DFT results

[DD-RSH-CAM] Na₂H₄InO₄Br [P4/nmm], on the lattice of Na2H4InO4Cl: calculated band gap = 7.0 eV